baddeleyite-type TaNO, +1.6% (010) biaxial strain, out-of-plane dimension fixed by DFT (r2SCAN) -> static permittivity 26
monocalcium aluminate in #11, +1.2% uniaxial deformation along [100] by DFT (r2SCAN) -> static permittivity 10
Bi3SbO8 in P-1 by DFT-PBEsol -> static permittivity 26
Cd3SnSe4 in I-42m by DFT-PBEsol -> static permittivity 13
MgY2F8 in C2/m, +3% uniaxial strain along [010], other dimensions held by r²SCAN+D3(BJ)-ATM -> static permittivity 9
La3O4I in #123 by DFT-PBEsol -> static permittivity 18
LaNiBi in #216 by AM05 (remark: doubtful) -> static permittivity 26
BAl3P3Sb in #38 by DFT-PBEsol (remark: doubtful) -> static permittivity 12
ordered In0.4Al0.6N in #160, under 10 GPa by DFT-PBEsol (remark: doubtful) -> static permittivity 10
ordered Cs2PtSTe0.5Se0.5 in #8, under 2 GPa by DFT (r2SCAN) -> static permittivity 9
ordered Ca0.5Ba0.5TiO3 in #38 by DFT-PBEsol -> static permittivity 41
LiLuPdSn in #216 by DFT-PBEsol (remark: doubtful) -> static permittivity 27
Mg2KInS4 in #121 by DFT (r2SCAN) -> static permittivity 7
Sr4Sb2O in #107, at the lattice parameters of Sr4Bi2O by DFT-PBEsol (remark: doubtful) -> static permittivity 22
ordered In0.25Al0.75P0.25As0.75 in #25, under 4 GPa by DFT-PBEsol (remark: doubtful) -> static permittivity 12
cubic rubidium magnesium chloride, under biaxial strain of -1% in the (110) plane by DFT (r2SCAN) -> static permittivity 8